First-principles data

Q: What does HSE06 give for SnZrSi2O7 (C2)?
A: The energy of formation is -2.7 eV per atom.

Task: estimate the SevenNet-0 (machine-learned potential) result for BaAlGaO4 (P1).
Answer: shear modulus (Hill average) 33.90 GPa, Young's modulus (Hill average) 87.97 GPa, highest zone-centre vibration of the computed cell 828.1 cm⁻¹, Poisson's ratio (Hill average) 0.297, longitudinal speed of sound in a polycrystal 5.157 km/s and transverse speed of sound in a polycrystal 2.769 km/s